First-principles data

According to DFT-r2SCAN, Fe1 Ge2 Pd1 Sr1 (F222) has a near-Fermi-level density of states (DOS, window half-width ≈ 0.4 eV) of 0.580 states/eV per atom, a spin polarization ratio near the Fermi energy of -25.14 % and a maximum atom-resolved spin moment of 3.014 μB. At the DFT-HSE06 level, C6 Mo5 W1 (P-6m2) shows a near-Fermi-level density of states (DOS, window half-width ≈ 0.4 eV) of 0.153 states/eV per atom. According to DFT-r2SCAN, GeTe2 (P-3m1) has a near-Fermi-level density of states (DOS, window half-width ≈ 0.4 eV) of 0.587 states/eV per atom. At the mBEEF level, As1 Ga3 N2 (P3m1) ((10-10) biaxial strain, ε = -1%) shows a near-Fermi-level density of states (DOS, window half-width ≈ 0.4 eV) of 0.074 states/eV per atom.